First-principles data

When NaCuTiS3 [Cmcm] is calculated with r2SCAN, the volume per atom is 18.1 Å^3/atom.